Simulation summary

Cr2InAs3 [P-6m2] was studied in DFT (r2SCAN), where its mass density equals 6.56 g/cm^3, its energy relative to competing phases equals 102 meV atom⁻¹, its cohesive energy E<sub>c</sub> equals 3.29 eV/atom and its electronic density of states at the Fermi level N(E<sub>F</sub>) equals 0.27 per eV per atom. Within DFT (r2SCAN), BaV3Rh5 [Pnma] is found to have a magnetization M of 0.00 μB per atom. Al<sub>4</sub>Co<sub>4</sub>Ge<sub>3</sub>Mg<sub>4</sub>MnO<sub>24</sub> [No. 148] was studied in DFT (r2SCAN), where its calculated band gap equals 1.60 eV. Within DFT (r2SCAN), Be<sub>8</sub>MgP<sub>6</sub> [No. 10] is found to have a mass density of 2.30 g/cm^3, an energy relative to competing phases of 15 meV atom⁻¹ and a cohesive energy E<sub>c</sub> of 3.89 eV/atom. Within DFT (r2SCAN), a (210)-oriented LaNaO<sub>6</sub>Tc<sub>2</sub> surface [No. 26] is found to have a surface energy per unit area of 1.50 J/m². HfNb3Fe8 [P3m1] was studied in DFT (r2SCAN), where its mass density equals 8.98 g/cm^3, its energy relative to competing phases equals 9 meV atom⁻¹, its cohesive energy E<sub>c</sub> equals 5.32 eV/atom and its electronic density of states at the Fermi level N(E<sub>F</sub>) equals 0.80 per eV per atom. Within r²SCAN+rVV10, the (017) surface of InSn3Sb [Imma] is found to have a surface energy per unit area of 0.65 J/m². CrF<sub>7</sub>V [No. 20] was studied in r²SCAN+U+rVV10, where its formation energy from the elements equals -3.00 eV/atom.